compound	space group	method	result
Al2CuRh4Sc	P4/mmm, tetragonal	DFT-r2SCAN	worst-axis resistivity scaling figure of merit ρ_0 × λ 17.6 ×10⁻¹⁶ Ω m²
Ga2La6Pd	P-62m, hexagonal	DFT-r2SCAN	worst-axis resistivity scaling figure of merit ρ_0 × λ 48.1 ×10⁻¹⁶ Ω m²
La2MgRh4Ge3	P-4m2	DFT-r2SCAN	worst-axis resistivity scaling figure of merit ρ_0 × λ 21.8 ×10⁻¹⁶ Ω m²
Si4ThY2	Immm, orthorhombic	DFT-r2SCAN	worst-axis resistivity scaling figure of merit ρ_0 × λ 31.8 ×10⁻¹⁶ Ω m²
Mn5Ta6V	Cmmm, orthorhombic	DFT-r2SCAN	worst-axis resistivity scaling figure of merit ρ_0 × λ 21.5 ×10⁻¹⁶ Ω m²; current spin polarisation P -5 %
Fe2Lu	P6_3/mmc, hexagonal	DFT-r2SCAN	worst-axis resistivity scaling figure of merit ρ_0 × λ 21.8 ×10⁻¹⁶ Ω m²; current spin polarisation P 48 %
CoGe2NiSr	I-4m2, tetragonal	DFT-r2SCAN	worst-axis resistivity scaling figure of merit ρ_0 × λ 28.4 ×10⁻¹⁶ Ω m²
LaRh6Ge3As	P-6m2	DFT-r2SCAN	worst-axis resistivity scaling figure of merit ρ_0 × λ 24.7 ×10⁻¹⁶ Ω m²